DFT results

monoclinic Ni2Se3O8 (space group C2/c, monoclinic) was studied in r2SCAN+U, where its C44 equals 31.2 GPa, its C55 equals 39.7 GPa, its C66 equals 18.7 GPa, its C15 equals -2.0 GPa, its C25 equals 1.9 GPa and its C35 equals -13.2 GPa. Within HSE06 hybrid DFT, triclinic Cr4OF11 (space group P1, triclinic) is found to have a calculated Eg of 2.7 eV. orthorhombic Sc6Ag5Zn (space group Cmmm, orthorhombic) was studied in r2SCAN meta-GGA, where its electronic density of states at the Fermi level N(EF) equals 0.67 per eV per atom. Within r2SCAN meta-GGA, tetragonal Ti2Nb2Ni2C (space group I-4m2, tetragonal) is found to have a mean Bader effective charge QB of Ti of 1.32 e, a mean Bader effective charge QB of Nb of 0.95 e, a mean Bader effective charge QB of Ni of -1.27 e and a mean Bader effective charge QB of C of -2.01 e. BaAu4In6 (space group P-6m2) was studied in r2SCAN meta-GGA, where its C11 equals 93.7 GPa, its C12 equals 54.3 GPa, its C13 equals 58.3 GPa, its C33 equals 93.6 GPa and its C44 equals 30.2 GPa. Within r2SCAN+U, monoclinic Bi2NiHfO6 (space group P2_1/c, monoclinic) is found to have a distance to the convex hull of 67 meV per atom, a D_calc of 9.74 g/cm³ and a heat of formation with spin-orbit effects included of -1.938 eV per atom. Within r2SCAN meta-GGA, alpha-yttrium disilicate (space group P-1, triclinic) is found to have an electron DOS effective mass of 0.67 m_e, an effective density of states in the conduction band at room temperature of 1.4e+19 cm^-3, a CB1–CB2 separation of 0.18 eV, a mh of 20 m_e, a hole density-of-states effective mass of 9.8 m_e and a valence band effective density of states Nv at room temperature of 7.7e+20 cm^-3. Within r2SCAN meta-GGA, orthorhombic CsNaPbO3 (space group Cmcm, orthorhombic) is found to have an energy separation ΔE to the next valence band of 0.00 eV. Within r2SCAN+rVV10, triclinic (C4H4N2)(C6H2O4Cl2) (space group P-1, triclinic) is found to have an effective mass mn* for electrons 5° away from the a axis of 3.4 m_e, a conduction-band effective mass at 23° from [01−1] of 13 m_e and a conduction-band effective mass at 14° from [1−1−1] of 21 m_e. orthorhombic Zr2Ir5Ga (space group Pbam, orthorhombic) was studied in r2SCAN meta-GGA, where its electronic density of states at the Fermi level N(EF) equals 0.50 per eV per atom. triclinic PbV(OH)2F3 (space group P-1, triclinic) was studied in r2SCAN+U+rVV10, where its me* at 2° from b equals 22 m_e. Within r2SCAN+U, monoclinic SnWF6 (space group C2/c, monoclinic) is found to have a Vzz at the Sn nucleus of -15.7 ×10²¹ V/m², an EFG asymmetry parameter η at the Sn site of 0.26, a Vzz at the W nucleus of 18.8 ×10²¹ V/m² and an EFG asymmetry parameter η at the W site of 0.44.